Simulation summary

a-GaZnO (Ga:Zn = 2:1), Ga atom (bonded to 4 O; 3.51 Å from the defect) at an O vacancy (charge 0; the missing O was bonded to 2 Ga and 1 Zn; nearest metals Ga at 1.4 Å, Ga at 1.7 Å, Zn at 2.3 Å, Ga at 3.1 Å and Ga at 3.1 Å); r2SCAN (remark: such values missed their lab check; a learned potential made the glass); ⁷¹Ga quadrupolar coupling constant C_Q: 16.1 MHz; asymmetry parameter of the nuclear quadrupole interaction: 0.58
a-InGaO (In:Ga = 1:5), Ga atom (bonded to 4 O at 1.82 to 1.95 Å), quenched sample no. 4, free of defects; r2SCAN with semicore states (remark: such values missed their lab check; a learned potential made the glass); ⁷¹Ga quadrupolar coupling constant C_Q: 29.0 MHz
non-crystalline Ga2O3, Ga atom (bonded to 5 O at 1.87 to 2.05 Å) (the lower in coupling of 2 such), quenched sample no. 8, free of defects; r2SCAN with semicore states (remark: such values missed their lab check; a learned potential made the glass); ⁷¹Ga quadrupolar coupling constant C_Q: 10.0 MHz
a-GaZnO (Ga:Zn = 5:1), Ga atom (bonded to 5 O at 1.85 to 1.99 Å) (the lower in coupling of 2 such), quenched sample no. 6, free of defects; LAK on r2SCAN geometries (remark: such values missed their lab check; a learned potential made the glass); ⁷¹Ga quadrupolar coupling constant C_Q: 7.8 MHz